DFT results

TASK run on N-decorated O vacancy near the interface of amorphous SiO₂ on amorphous InGaZnO₄ (interface model 2), in the amorphous InGaZnO₄, 0.5 Å away from interface 1 (remark: one site in one model; the glass itself may hold the carrier; the passivant doesn't stay bonded at the defect; includes a wider rearrangement of the stack; an unsure charge correction; the same calculation in HSE06 missed its lab check) finished: defect level (+5/+4) above EV of a-InGaZnO₄ = 0.14 eV